| Compound | Space group | Case | Theory | Remark | Calculated largest gap near E<sub>F</sub> [eV] | Calculated E<sub>gap</sub> (HOMO-LUMO) [eV] |
|---|---|---|---|---|---|---|
| GaAl<sub>5</sub>AsP<sub>5</sub> | Pmm2, #25 | neutral aluminum on the phosphorus site (next to 2 Al and 2 Ga), 24-atom supercell | GGA-PBE | doubtful: the moment doesn't fit the electron count, so bands are partly filled on this k-mesh | 0.232 | 0.000 |
| W<sub>2</sub>Mo<sub>2</sub>S<sub>5</sub>Se<sub>3</sub> | P3m1, #156 | neutral molybdenum on the tungsten site (next to 3 S and 3 Se), 48-atom supercell | HSE06@PBE | - | 0.778 | 0.778 |